zinkosite (ZnSO4) was studied in DFT (r2SCAN), where its net spin moment equals 0.00 μ_B/atom.
monoclinic Li7Mg2Ga7O16 (P2/m) was studied in DFT (PBEsol), where its net spin moment equals 0.00 μ_B/atom.